Ta$_{2}$Nb$_{2}$Mn in Fmmm by DFT (PBEsol) (remark: doubtful: it relaxed to a cell whose proportions differ from the given one's by over 8%) → atomic volume 16 Å3/atom
Sc$_{2}$InAl$_{3}$N$_{6}$ in Pm by SevenNet-l3i5 (machine-learned potential) → atomic volume 10 Å3/atom
Cd$_{3}$Hg$_{2}$S$_{4}$Te in Imm2, biaxial ε$_{∥}$ = -3%, (100) plane by r2SCAN meta-GGA → atomic volume 27 Å3/atom
Rh$_{2}$CoAl$_{4}$ in R$\bar{3}$m by HSE06 hybrid DFT → atomic volume 14 Å3/atom
CsClF$_{6}$ in R$\bar{3}$, biaxial ε$_{∥}$ = +0.8%, (0001) plane by r2SCAN meta-GGA → atomic volume 17 Å3/atom
TiAgGa$_{2}$ in P4/mmm by rSCAN → atomic volume 16 Å3/atom
KLiO in Cmce by HSE06 hybrid DFT → atomic volume 15 Å3/atom
zinc metaborate in C2/c by PET-OMat-S (machine-learned potential) → atomic volume 9 Å3/atom